* an antiparallel bilayer of SnSe2 with its upper layer shifted 5/12 of the cell's long diagonal from AbC CbA stacking, under a vertical pressure of 8 GPa, sites lettered from the bottom, anions in capitals, AbC AcB is at 1/3: r2SCAN+rVV10 (remark: not checked against measurements) energy (enthalpy) relative to AbC AcB stacking 50.04 meV per unit cell, interlayer spacing between the facing atomic planes 2.456 Å, electrostatic potential step (vacuum above minus below) 67.9 mV